copper chromium selenide CuCr<sub>2</sub>Se<sub>4</sub> (space group Fd-3m), +1.6% strain along [001], no Poisson relaxation by PBEsol => avg. NN distance r<sub>NN</sub> 2.397 Å, minimum first-shell coordination distance d<sub>min</sub> of Cu 2.360 Å, d<sub>max</sub> from Cu to its first coordination shell 2.360 Å
zeta-niobium pentoxide, +2% strain along [010], no Poisson relaxation by PBE => avg. NN distance r<sub>NN</sub> 1.866 Å, minimum first-shell coordination distance d<sub>min</sub> of Nb 1.803 Å, d<sub>max</sub> from Nb to its first coordination shell 2.257 Å
InGaNAs (space group P3m1), +1% biaxial strain in the (11-20) plane, other dimensions held by r2SCAN => avg. NN distance r<sub>NN</sub> 2.148 Å, minimum first-shell coordination distance d<sub>min</sub> of As 2.395 Å, d<sub>max</sub> from As to its first coordination shell 2.672 Å
gallium aluminum phosphide Ga<sub>5</sub>AlP<sub>6</sub> (space group P3m1), +1% biaxial strain parallel to (0001), zero out-of-plane strain by PBE => avg. NN distance r<sub>NN</sub> 2.400 Å, minimum first-shell coordination distance d<sub>min</sub> of Ga 2.400 Å, d<sub>max</sub> from Ga to its first coordination shell 2.403 Å
copper gallium aluminum oxide Cu<sub>2</sub>GaAlO<sub>4</sub> (space group P-3m1), in the Cu<sub>2</sub>InAlO<sub>4</sub> lattice by PBE => avg. NN distance r<sub>NN</sub> 1.953 Å, average of the 6 shortest interatomic distances from the Ga site 2.068 Å
CuPt-type GaAs<sub>0.5</sub>Sb<sub>0.5</sub>, in the Al<sub>2</sub>AsSb lattice by PBEsol => avg. NN distance r<sub>NN</sub> 2.514 Å, average of the 4 shortest interatomic distances from the Ga site 2.564 Å
TiTaNb2N4 (space group P3m1), +3% biaxial strain in the (0001) plane, other dimensions held by r2SCAN => avg. NN distance r<sub>NN</sub> 2.217 Å, minimum first-shell coordination distance d<sub>min</sub> of N 2.197 Å, d<sub>max</sub> from N to its first coordination shell 2.257 Å
Y2Ni12As7 (space group P-6), +2% biaxial strain in the (0001) plane, other dimensions held by PBE => avg. NN distance r<sub>NN</sub> 2.442 Å, minimum first-shell coordination distance d<sub>min</sub> of Ni 2.302 Å, d<sub>max</sub> from Ni to its first coordination shell 3.054 Å
GeN<sub>4</sub>Si<sub>2</sub> (space group P2<sub>1</sub>/m), -3% biaxial strain parallel to (001), zero out-of-plane strain by PBEsol => avg. NN distance r<sub>NN</sub> 1.725 Å, minimum first-shell coordination distance d<sub>min</sub> of Si 1.708 Å, d<sub>max</sub> from Si to its first coordination shell 1.721 Å
BST50 (BaSrTi<sub>2</sub>O<sub>6</sub>) (space group P4/mmm), +1.5% strain along [001], no Poisson relaxation by PBE => avg. NN distance r<sub>NN</sub> 2.157 Å, minimum first-shell coordination distance d<sub>min</sub> of Ba 2.816 Å, d<sub>max</sub> from Ba to its first coordination shell 2.881 Å
TaNBr (space group P-3m1), +4.5% biaxial strain in the (0001) plane, other dimensions held by PBE+D3(BJ) => avg. NN distance r<sub>NN</sub> 2.367 Å, minimum first-shell coordination distance d<sub>min</sub> of Br 2.691 Å, d<sub>max</sub> from Br to its first coordination shell 3.352 Å
barium strontium ruthenium oxide BaSr<sub>2</sub>Ru<sub>3</sub>O<sub>9</sub> (space group P4/mmm), +1.6% biaxial strain parallel to (100), zero out-of-plane strain by PBEsol => avg. NN distance r<sub>NN</sub> 2.139 Å, minimum first-shell coordination distance d<sub>min</sub> of Ru 1.965 Å, d<sub>max</sub> from Ru to its first coordination shell 2.034 Å
indium gallium aluminum nitride InGa<sub>3</sub>Al<sub>2</sub>N<sub>6</sub> (space group R3), +3% biaxial strain parallel to (0001), zero out-of-plane strain by PBEsol => avg. NN distance r<sub>NN</sub> 1.967 Å, minimum first-shell coordination distance d<sub>min</sub> of Ga 1.981 Å, d<sub>max</sub> from Ga to its first coordination shell 2.041 Å
Cu2MoS4, sheet by PBEsol => avg. NN distance r<sub>NN</sub> 2.244 Å, out-of-plane distance between the outermost atoms 2.572 Å, unit cell dimension a 5.342 Å, average of the 4 shortest interatomic distances from the Mo site 2.227 Å
In<sub>4</sub>O<sub>4</sub>SSe (space group P-6m2), +1% biaxial strain parallel to (0001), zero out-of-plane strain by r2SCAN => avg. NN distance r<sub>NN</sub> 2.338 Å, minimum first-shell coordination distance d<sub>min</sub> of In 2.210 Å, d<sub>max</sub> from In to its first coordination shell 2.270 Å
ideal β-cristobalite germanium dioxide, in the TiO<sub>2</sub> lattice by PBEsol => avg. NN distance r<sub>NN</sub> 1.807 Å, average of the 4 shortest interatomic distances from the Ge site 1.807 Å
yttrium indium gallium nitride YInGa<sub>2</sub>N<sub>4</sub> (space group Pmmm), in the YInAl<sub>2</sub>N<sub>4</sub> lattice by PBEsol => avg. NN distance r<sub>NN</sub> 2.223 Å, average of the 6 shortest interatomic distances from the Ga site 2.244 Å
T-lanthanum cuprate (space group I4/mmm), +3.6% biaxial strain parallel to (110), zero out-of-plane strain by PBEsol => avg. NN distance r<sub>NN</sub> 2.163 Å, minimum first-shell coordination distance d<sub>min</sub> of Cu 1.913 Å, d<sub>max</sub> from Cu to its first coordination shell 1.913 Å
perovskite-type Mn4C (space group Pm-3m), -3% biaxial strain in the (111) plane, other dimensions held by PBE (remark: doubtful) => avg. NN distance r<sub>NN</sub> 1.996 Å, minimum first-shell coordination distance d<sub>min</sub> of Mn 1.849 Å, d<sub>max</sub> from Mn to its first coordination shell 2.641 Å
Ge<sub>2</sub>Ni<sub>3</sub>PdSi<sub>2</sub> (space group Pm), +2% biaxial strain parallel to (001), zero out-of-plane strain by PBE => avg. NN distance r<sub>NN</sub> 2.390 Å, minimum first-shell coordination distance d<sub>min</sub> of Si 2.340 Å, d<sub>max</sub> from Si to its first coordination shell 2.947 Å
ordered Sn<sub>0.25</sub>Ge<sub>0.75</sub> (space group R3m), +2% strain along [0001], no Poisson relaxation by PBEsol => avg. NN distance r<sub>NN</sub> 2.531 Å, minimum first-shell coordination distance d<sub>min</sub> of Sn 2.609 Å, d<sub>max</sub> from Sn to its first coordination shell 2.681 Å
CN<sub>3</sub>NbW<sub>3</sub> (space group Cm), +3% biaxial strain parallel to (001), zero out-of-plane strain by PBE => avg. NN distance r<sub>NN</sub> 2.232 Å, minimum first-shell coordination distance d<sub>min</sub> of Nb 2.254 Å, d<sub>max</sub> from Nb to its first coordination shell 2.279 Å
GeSiZr (space group C2/c), -3.6% strain along [001], no Poisson relaxation by PBEsol => avg. NN distance r<sub>NN</sub> 2.623 Å, minimum first-shell coordination distance d<sub>min</sub> of Ge 2.599 Å, d<sub>max</sub> from Ge to its first coordination shell 3.440 Å
magnesium tin nitride (MgSnN<sub>2</sub>) (space group R3m), +3% strain along [0001], no Poisson relaxation by PBE => avg. NN distance r<sub>NN</sub> 2.080 Å, minimum first-shell coordination distance d<sub>min</sub> of Sn 2.024 Å, d<sub>max</sub> from Sn to its first coordination shell 2.175 Å
niobium tungsten oxide NbWO<sub>4</sub> (space group P2<sub>1</sub>/c), +3% [010]/[001] shear strain by PBE => avg. NN distance r<sub>NN</sub> 2.034 Å, minimum first-shell coordination distance d<sub>min</sub> of Nb 2.065 Å, d<sub>max</sub> from Nb to its first coordination shell 2.125 Å
gallium telluride (GaTe), nanosheet by PBE => avg. NN distance r<sub>NN</sub> 2.589 Å, out-of-plane distance between the outermost atoms 5.026 Å, unit cell dimension a 4.127 Å, average of the 3 shortest interatomic distances from the Te site 2.703 Å
CdGa<sub>3</sub>O<sub>12</sub>Sc<sub>3</sub>Zn<sub>2</sub> (space group Cm), -3% strain along [010], no Poisson relaxation by PBEsol => avg. NN distance r<sub>NN</sub> 1.959 Å, minimum first-shell coordination distance d<sub>min</sub> of Zn 1.921 Å, d<sub>max</sub> from Zn to its first coordination shell 1.958 Å
HgZn3S3Se (space group P3m1), +3% uniaxial strain along [1-100], other dimensions held by PBEsol => avg. NN distance r<sub>NN</sub> 2.382 Å, minimum first-shell coordination distance d<sub>min</sub> of S 2.327 Å, d<sub>max</sub> from S to its first coordination shell 2.536 Å
AlAs<sub>5</sub>Ga<sub>6</sub>P<sub>2</sub> (space group Cm), +1% strain along [100], no Poisson relaxation by PBE => avg. NN distance r<sub>NN</sub> 2.443 Å, minimum first-shell coordination distance d<sub>min</sub> of Al 2.398 Å, d<sub>max</sub> from Al to its first coordination shell 2.488 Å
CsCl-type ruthenium monosilicide, -4.5% strain along [001], no Poisson relaxation by PBEsol => avg. NN distance r<sub>NN</sub> 2.487 Å, minimum first-shell coordination distance d<sub>min</sub> of Si 2.487 Å, d<sub>max</sub> from Si to its first coordination shell 2.487 Å
GaAlN2 (space group P3m1), on the lattice of InAlN2 by r2SCAN => avg. NN distance r<sub>NN</sub> 2.021 Å, average of the 4 shortest interatomic distances from the Ga site 2.054 Å
Hf-V compound Hf<sub>2</sub>V (space group P-3m1), in the Hf<sub>2</sub>Ta lattice by PBE => avg. NN distance r<sub>NN</sub> 2.875 Å, average of the 12 shortest interatomic distances from the V site 2.933 Å